DFT results

| Compound | Case | Method | Remark | ΔG‡ component at 25 °C from the electronic energy in vacuum [kJ/mol] | Solvation part of ΔG$_{act}$ (continuum model, T = 25 °C) [kJ/mol] | Contribution of the zero-point energy change to the free energy of activation at 25 °C [kJ/mol] | Thermal enthalpy correction to ΔG‡ (excluding ZPE) at 25 °C [kJ/mol] | Contribution of the entropy of activation to ΔG‡ at 25 °C (−TΔS‡) [kJ/mol] |
|---|---|---|---|---|---|---|---|---|
| aqueous cleavage of the Si-Si bond of SiF3-SiH2PH2 (a cluster model of phosphorus-doped silicon) by water | associative reaction in pure water with 3 more waters included explicitly | ωB97M-V/SMD//B3LYP-D4 | this method missed its lab check | 76.6 | -30.2 | 0.0 | -0.1 | 44.1 |